Computed values

Q: What does optB88-vdW give for the barium rhodium boride BaRh3B2 [P6/mmm] ((0001) biaxial strain, ε = +2%)?
A: The density of states within about 0.2 eV of the Fermi level is 0.296 states/eV per atom, the energy relative to the unstrained cell is 12.46 meV/atom and the mean in-plane stress, positive in tension is 6.881 GPa.